DFT results

- Mo(110) surface with a 1/2 ML (2×1) oxygen overlayer in threefold sites, surface Mo atom (bonded to O and 10 Mo, and to O and C of the adsorbate; 1.2 Å below the adsorbate-free surface's top heavy atom; one of 2 alike) beside intact adsorbed tricarbonyl(1,3-cyclohexadiene)ruthenium, at a coverage of 0.89/nm²: RPBE ΔSCF on r2SCAN+rVV10 geometries (remark: its lab check passed, but had no case like this; at best metastable, as a reacted form is lower) Mo 3d5/2 core-level binding energy relative to E$_{F}$ (calibrated against one experimental peak) 228.14 eV, binding energy offset of the molybdenum 3d5/2 photoemission peak from the substrate's own peak 0.25 eV